First-principles data

[r2SCAN+U] Gd2NiO4 [I4/mmm]: electron density-of-states effective mass = 0.66 mₑ, effective density of states at the conduction band edge at 300 K = 1.4e+19 cm⁻³, CB1–CB2 separation within the CBM spin channel = 0.61 eV, hole effective mass m_p* = 0.97 mₑ, density of states effective mass of holes = 3.7 mₑ, effective density of states at the valence band edge at 300 K = 1.8e+20 cm⁻³
[r2SCAN] MgO8S2Sr [R-3, No. 148]: electron density-of-states effective mass = 0.49 mₑ, effective density of states at the conduction band edge at 300 K = 8.6e+18 cm⁻³, ΔE to next CB = 1.40 eV, hole effective mass m_p* = 6.6 mₑ, density of states effective mass of holes = 11 mₑ, effective density of states at the valence band edge at 300 K = 9.6e+20 cm⁻³
[r2SCAN+rVV10] Pb3S2Se [C2/c, No. 15]: electron density-of-states effective mass = 0.37 mₑ, effective density of states at the conduction band edge at 300 K = 5.8e+18 cm⁻³, ΔE to next CB = 1.00 eV, hole effective mass m_p* = 0.16 mₑ, density of states effective mass of holes = 0.34 mₑ, effective density of states at the valence band edge at 300 K = 5e+18 cm⁻³
[r2SCAN] Ag3P2S8Y [C2/c, No. 15]: electron density-of-states effective mass = 1.5 mₑ, effective density of states at the conduction band edge at 300 K = 4.5e+19 cm⁻³, ΔE to next CB = 0.00 eV, hole effective mass m_p* = 4.1 mₑ, density of states effective mass of holes = 6.7 mₑ, effective density of states at the valence band edge at 300 K = 4.3e+20 cm⁻³
[r2SCAN] Am2CuO14S2Te2 [P-1, No. 2]: electron density-of-states effective mass = 14 mₑ, effective density of states at the conduction band edge at 300 K = 1.3e+21 cm⁻³, CB1–CB2 separation within the CBM spin channel = 0.00 eV, spin splitting between the conduction band edges = 2.40 eV, hole effective mass m_p* = 40 mₑ, density of states effective mass of holes = 10 mₑ
[r2SCAN] CaLa2O4 [Fd-3m, No. 227]: electron density-of-states effective mass = 1.5 mₑ, effective density of states at the conduction band edge at 300 K = 4.4e+19 cm⁻³, ΔE to next CB = 0.00 eV, hole effective mass m_p* = 4.6 mₑ, density of states effective mass of holes = 10 mₑ, effective density of states at the valence band edge at 300 K = 8.3e+20 cm⁻³
[r2SCAN+rVV10] Na3DyI6 [C2]: electron density-of-states effective mass = 2.7 mₑ, effective density of states at the conduction band edge at 300 K = 1.1e+20 cm⁻³, ΔE to next CB = 0.06 eV, hole effective mass m_p* = 1.7 mₑ, density of states effective mass of holes = 2.7 mₑ, effective density of states at the valence band edge at 300 K = 1.1e+20 cm⁻³
[r2SCAN] monoclinic CaO6Sr2W: electron density-of-states effective mass = 1.3 mₑ, effective density of states at the conduction band edge at 300 K = 3.9e+19 cm⁻³, ΔE to next CB = 0.00 eV, hole effective mass m_p* = 12 mₑ, density of states effective mass of holes = 19 mₑ, effective density of states at the valence band edge at 300 K = 2.1e+21 cm⁻³
[r2SCAN+rVV10] Br6Cs2IrTl [Fm-3m, No. 225]: electron density-of-states effective mass = 4.1 mₑ, effective density of states at the conduction band edge at 300 K = 2.1e+20 cm⁻³, ΔE to next CB = 0.00 eV, hole effective mass m_p* = 3.3 mₑ, density of states effective mass of holes = 12 mₑ, effective density of states at the valence band edge at 300 K = 1.1e+21 cm⁻³
[r2SCAN] calcium arsenate [R-3m, No. 166]: electron density-of-states effective mass = 0.45 mₑ, effective density of states at the conduction band edge at 300 K = 7.6e+18 cm⁻³, ΔE to next CB = 0.95 eV, hole effective mass m_p* = 3.2 mₑ, density of states effective mass of holes = 6.0 mₑ, effective density of states at the valence band edge at 300 K = 3.7e+20 cm⁻³
[r2SCAN] As2Cs3O8Sr [C2/m, No. 12]: electron density-of-states effective mass = 4.6 mₑ, effective density of states at the conduction band edge at 300 K = 2.5e+20 cm⁻³, CB1–CB2 separation within the CBM spin channel = 3.93 eV, spin splitting between the conduction band edges = 3.71 eV, hole effective mass m_p* = 7.0 mₑ, density of states effective mass of holes = 5.9 mₑ
[r2SCAN] ZnBeCr4S8 [F-43m]: electron density-of-states effective mass = 1.2 mₑ, effective density of states at the conduction band edge at 300 K = 3.4e+19 cm⁻³, CB1–CB2 separation within the CBM spin channel = 0.02 eV, hole effective mass m_p* = 1.5 mₑ, density of states effective mass of holes = 2.6 mₑ, effective density of states at the valence band edge at 300 K = 1.1e+20 cm⁻³